DFT results

Experimentally, Ti2O3 (R-3c) has a band gap of 0.1 eV. When orthorhombic titanium(III) oxide (Ti$_2$O$_3$) in No. 71 (bands: r2scan, kelvin: 600) is calculated with r2SCAN+DMFT on the frontier bands at 600 K, paramagnetic, the calculated paramagnetic-state energy gap from dynamical mean-field theory applied to the frontier bands is 0.0 eV and the persistent local magnetic moment (frontier-band DMFT) is 0.40 μB.
We ran r2SCAN+DMFT on the frontier bands at 600 K, paramagnetic on monoclinic Ga$_4$O$_8$V in No. 12 and found that its calculated paramagnetic-state energy gap from dynamical mean-field theory applied to the frontier bands is 2.6 eV and its persistent local magnetic moment (frontier-band DMFT) is 1 μB.